Computed values

crystal, symmetry, system, method, remark, result
SrMgCu2Si2, P-3m1, "neutral Cu_Mg, 24-atom cell", r2SCAN+SOC, -, average DOS within approximately ±0.4 eV of the Fermi level 0.392 states/eV per atom
ditantalum silicide, I4/mcm, "In_Si, 25% In", DFT-r2SCAN, -, average DOS within approximately ±0.4 eV of the Fermi level 0.539 states/eV per atom
Ba3Sc2O7, I4/mmm, -, DFT-PBEsol, "doubtful: a missing or small moment may come from starting with too little spin, or none", average DOS within approximately ±0.4 eV of the Fermi level 0.921 states/eV per atom
orthorhombic lanthanum cuprate, -, -, r2SCAN+rVV10, -, average DOS within approximately ±0.4 eV of the Fermi level 0.139 states/eV per atom
hcp Ag, P63/mmc, -, r2SCAN+rVV10, -, average DOS within approximately ±0.4 eV of the Fermi level 0.263 states/eV per atom
CoAg3Ti4, C222, -, DFT (LDA), -, average DOS within approximately ±0.4 eV of the Fermi level 1.248 states/eV per atom
Ti2VPd9, P4/mmm, "neutral Va_Pd (site 4 of 4), 48-atom cell", DFT-PBEsol, -, average DOS within approximately ±0.4 eV of the Fermi level 0.668 states/eV per atom; spin polarisation of the electronic states near the Fermi level 53.15 %; total spin magnetic moment of the cell 5.759 Bohr magnetons; maximum spin magnetic moment on a single atom 1.568 Bohr magnetons
C15 CaPd2, -, "Na_Ca, 25% Na", SCAN, -, average DOS within approximately ±0.4 eV of the Fermi level 0.444 states/eV per atom